Calculations on the point defect Mo_Co in fcc cobalt with PBEsol yield a solute local moment of -0.5 μB and a change in total magnetic moment due to the defect of -6.3 μB.